First-principles data

crystal	system	theory	remark	shortest Si–O bond length [angstrom]	max. Si-O bond distance [angstrom]	d(Si–C_ads) [angstrom]
dried amorphous SiO2, with strained, exposed Si and 1.4 free OH per nm²	surface Si atom (bonded to 4 O, and to C of the adsorbate; 1.4 Å below the adsorbate-free surface's top heavy atom) beside intact adsorbed (2,4-dimethylpentadienyl)(ethylcyclopentadienyl)ruthenium, coverage 0.69 per nm²	r2SCAN+rVV10	one small patch, and a learned potential made the glass; the surface is metastable, as it has a lower form	1.71	1.77	1.96